According to r²SCAN, Cl trapped at a vacancy of Ni in NiSi (Pnma) (Cl next to 5 Ni and 1 Si, one Si atom moved from its own site to a site of Ni) has a Bader charge of Cl of -0.58 e and a Bader volume of Cl of 15.6 Å³.